First-principles data

tetragonal Al3CuAg2W2 (P4mm), substitutional Zr on the W site (next to 4 Ag, 4 Al and 4 Cu), substituted fraction x = 1/8 by DFT-LDA -> density of states within about 0.4 eV of the Fermi level 0.626 states/eV per atom
RuCo5Al6 (Cmmm) by r2SCAN+rVV10 -> density of states within about 0.4 eV of the Fermi level 0.269 states/eV per atom
orthorhombic MoP2 (Cmc21), substitutional Pd on the Mo site, substituted fraction x = 1/12 by HISS -> density of states within about 0.4 eV of the Fermi level 0.116 states/eV per atom
Sc4As3Te (P63/mmc) by HSEsol -> density of states within about 0.4 eV of the Fermi level 0.231 states/eV per atom